Calculated properties

When P substituting for C in silicon carbodiimide nitride (Aea2) is calculated with r2SCAN with HSE06 band edges (remark: a further charge may be stable; this method missed its lab check), the most positive thermodynamically stable charge state is 1 e and the lower limit of the stable charge states is -1 e.

When Ru substituting for Al in aluminium antimonide is calculated with DD-RSH-CAM, the most positive thermodynamically stable charge state is 1 e and the lower limit of the stable charge states is -2 e.

When W substituting for Hf in ordered Hf0.5Zr0.5O2 (P-1) (ordered phase of the alloy) is calculated with DD-RSH-CAM, the most positive thermodynamically stable charge state is 2 e.

When As on Mo's site in 2H-MoS2 (P63/mmc) is calculated with r2SCAN+rVV10 with HSE06 band edges (remark: this method missed its lab check), the most positive thermodynamically stable charge state is 0.00 e.

We ran HSE06 on interstitial Mg in cristobalite-like GeSe2 (I-42d) (remark: a further charge may be stable; a lower state may be missing; this method missed its lab check) and found that its most positive thermodynamically stable charge state is 2 e and its lower limit of the stable charge states is 0.00 e.

We ran r2SCAN with HSE06 band edges on substitutional Cu in elemental silicon (remark: a further charge may be stable; this method missed its lab check) and found that its most positive thermodynamically stable charge state is 0.00 e.

When Si substituting for Se in gamma-indium(II) selenide (R3m) (Wyckoff 3a site, 3-fold coordinated by In, mean neighbour distance 2.65 Å) is calculated with r2SCAN+rVV10 with HSE06 band edges (remark: a further charge may be stable), the most positive thermodynamically stable charge state is 0.00 e and the lower limit of the stable charge states is -1 e.

We ran HSE06 on S substituting for As in aluminium arsenide (remark: this method missed its lab check) and found that its most positive thermodynamically stable charge state is 1 e and its lower limit of the stable charge states is 0.00 e.

We ran HSE06 on Ba substituting for Ti in anatase (titanium(IV) oxide) (remark: a further charge may be stable) and found that its most positive thermodynamically stable charge state is 0.00 e and its lower limit of the stable charge states is -2 e.

When Cr on B's site in cubic BAs (F-43m) is calculated with r2SCAN with HSE06 band edges (remark: a further charge may be stable; this method missed its lab check), the most positive thermodynamically stable charge state is 1 e.

When Na at an interstitial site in monoclinic zirconium(IV) oxide is calculated with r2SCAN with HSE06 band edges (remark: a lower state may be missing; a further charge may be stable), the most positive thermodynamically stable charge state is 1 e and the lower limit of the stable charge states is 0.00 e.

We ran dielectric-dependent range-separated hybrid r2SCAN on a freestanding 2H-phase MoTe2 monolayer with two neighboring Te vacancies in the same Te plane and found that its maximum stable defect charge q_max is 1 e and its lower limit of the stable charge-state range is -2 e.

We ran r2SCAN with HSE06 band edges on H at an interstitial site in α-tellurium(IV) oxide (remark: a further charge may be stable; not checked against measurements) and found that its most positive thermodynamically stable charge state is 1 e and its lower limit of the stable charge states is -1 e.

When interstitial Mo in zinc-blende BP (F-43m) is calculated with DD-RSH-CAM (remark: a lower state may be missing; a charge may not be stable; this method missed its lab check), the most positive thermodynamically stable charge state is 2 e.

We ran r2SCAN with HSE06 band edges on Cu on Cd's site in zinc-blende CdS (F-43m) (remark: a further charge may be stable; this method missed its lab check) and found that its most positive thermodynamically stable charge state is 0.00 e and its lower limit of the stable charge states is -1 e.

We ran r2SCAN with HSE06 band edges on Sb on Ti's site in tetragonal BaTiO3 (P4mm) (remark: the perfect host is probably unstable at 0 K; this method missed its lab check) and found that its most positive thermodynamically stable charge state is 1 e and its lower limit of the stable charge states is 0.00 e.